{"compound": "Sc2Cu2O2SeS", "space_group": "P4mm, no. 99", "method": "HSE06", "theoretical band gap [eV]": 2.38}
{"compound": "Ni3Ba4O9", "space_group": "P321, no. 150", "method": "r2SCANh", "theoretical band gap [eV]": 2.30}